DFT results

Crystal, Symmetry, Case, Theory, Density of states within about 0.2 eV of the Fermi level [states/eV per atom], Energy relative to the unstrained cell [meV/atom], "Uniaxial stress, positive in tension [GPa]"
CSi7, Amm2, +1% uniaxial strain along [010], GGA-PBEsol, 0.114, 0.945, 1.717